Computed values

Calculations on an isolated pair of neutral N and W atoms (lowest electronic state found, classical scattering by the repulsive part of the potential, by centre-of-mass energy) with scalar-relativistic MP2 (remark: not checked against measurements) yield a momentum-transfer cross section (at 100 eV) of 2.62 Å².
With r²SCAN, we obtain for an In atom (with a share of the trapped electrons; neighbours O at 2.08, 2.09 and 2.20 Å; nearest metal In at 2.75 Å; 2.76 Å from the defect) at interstitial H (charge -1; as a hydroxyl; nearest metals Zn at 2.4 Å, Ga at 2.4 Å, Zn at 2.5 Å, In at 2.7 Å and In at 2.8 Å) in amorphous InGaZnO4 (remark: not checked against measurements; a learned potential made the glass; metals trap two of the electrons, and in HSE06 such forms are almost never as stable as charge +1; without the cell's charged background, about 0.2 eV higher per unit of positive charge; with the core hole its sign may differ) an initial-state In 1s binding-energy shift (relative to its element's mean in the defect-free film) of 0.21 eV and an initial-state In 1s binding-energy shift (relative to the same atom without the defect) of 0.21 eV.